Calculations on MoTa3C4 in No. 47 with r2SCAN+SOC yield a heat of formation of -0.52 eV/atom.
Calculations on ScYN2 in No. 12 with DFT (LDA) (remark: doubtful: it includes the strain energy of another functional's geometry) yield a heat of formation of -2.12 eV/atom.
With DFT-r2SCAN, we obtain for AlAg2MgBa in No. 44 (remark: doubtful: it relaxed to a cell whose proportions differ from the given one's by over 8%) a heat of formation of -0.17 eV/atom.
With DFT-PBEsol, we obtain for ZrY2P3 in No. 139 a heat of formation of -1.58 eV/atom.
With vdW-DF, we obtain for PtRu3La2 in No. 166 (remark: doubtful: it includes the strain energy of another functional's geometry) a heat of formation of -0.41 eV/atom.
With PBEsol+D3, we obtain for Na3Rb2CsP2 in No. 166 (remark: doubtful: it includes the strain energy of another functional's geometry) a heat of formation of -0.24 eV/atom.
Calculations on CdPb4STe4 in No. 160 with DFT-r2SCAN yield a heat of formation of -0.51 eV/atom.
With DFT-PBEsol, we obtain for InAgNiMg in No. 216 a heat of formation of -0.15 eV/atom.